DFT results

| Crystal | Space group | Case | Functional | Remark | Result |
|---|---|---|---|---|---|
| orthorhombic Sn2Rh | Cmce | +2% uniaxial strain along [100] | PBEsol | doubtful: the average over energy may be far from the value at the Fermi level itself, and can even change the other way | density of states within about 0.4 eV of the Fermi energy 0.375 states/eV per atom |
| orthorhombic Ni3Co3FeMn | Cccm | - | BEEF-vdW | - | density of states within about 0.4 eV of the Fermi energy 1.094 states/eV per atom; spin polarisation near the Fermi level -36.69 %; maximum atom-resolved spin moment 3.148 Bohr magnetons |
| monoclinic Cu4ScGd | P21/m | - | HSE06 | - | density of states within about 0.4 eV of the Fermi energy 0.526 states/eV per atom; spin polarisation near the Fermi level 2.66 %; maximum atom-resolved spin moment 7.185 Bohr magnetons |
| monoclinic Ga8Si3GeO4 | C2 | +3% biaxial strain in the (100) plane, other dimensions held | PBEsol | - | density of states within about 0.4 eV of the Fermi energy 0.120 states/eV per atom; E(ε) − E(0) 18.05 meV atom⁻¹; mean biaxial stress (tension positive) 5.574 GPa |
| Pd3Sn7 | Im-3m | - | r²SCAN | - | density of states within about 0.4 eV of the Fermi energy 0.495 states/eV per atom |
| trigonal Pt4NbSSe9 | P3m1 | - | r2SCAN+rVV10 | - | density of states within about 0.4 eV of the Fermi energy 0.231 states/eV per atom |
| tetragonal Hg3NiTi8 | P4/mmm | - | LDA | - | density of states within about 0.4 eV of the Fermi energy 0.962 states/eV per atom |
| Cu2ZnSnS4 | Ama2 | - | TPSS | - | density of states within about 0.4 eV of the Fermi energy 0.298 states/eV per atom |
| orthorhombic Ir2RbCs3Cl2Br10 | Pmm2 | - | r²SCAN | - | density of states within about 0.4 eV of the Fermi energy 0.535 states/eV per atom; maximum atom-resolved spin moment 0.633 Bohr magnetons |
| monoclinic Sn2Pd3Ni3 | P21/m | +3% shear strain between [001] and [010] | PBEsol | - | density of states within about 0.4 eV of the Fermi energy 0.688 states/eV per atom; E(ε) − E(0) 2.548 meV atom⁻¹; shear stress σ_s 1.883 GPa |
| monoclinic Sn6Ge7Pb3 | Pm | - | r²SCAN | - | density of states within about 0.4 eV of the Fermi energy 0.180 states/eV per atom |
| orthorhombic Ti2MgO4 | Cmcm | -1.5% biaxial strain in the (001) plane | PBEsol | - | density of states within about 0.4 eV of the Fermi energy 0.391 states/eV per atom; E(ε) − E(0) 5.989 meV atom⁻¹; mean biaxial stress (tension positive) -6.470 GPa |
| Mn3CoRuGe3 | P6322 | - | PBEsol | - | density of states within about 0.4 eV of the Fermi energy 0.879 states/eV per atom; spin polarisation near the Fermi level -35.35 %; maximum atom-resolved spin moment 3.008 Bohr magnetons |
| tetragonal Pd5MoTe | P4/mmm | - | PBEsol | - | density of states within about 0.4 eV of the Fermi energy 0.893 states/eV per atom |
| tetragonal Ni7Fe6Cu | P4/mmm | at 1.5 GPa | PBEsol | - | density of states within about 0.4 eV of the Fermi energy 0.889 states/eV per atom; spin polarisation near the Fermi level -21.23 %; maximum atom-resolved spin moment 2.479 Bohr magnetons |
| Ta4Te7S | Pm | +4.5% biaxial strain in the (001) plane, other dimensions held | optB88-vdW | - | density of states within about 0.4 eV of the Fermi energy 0.595 states/eV per atom |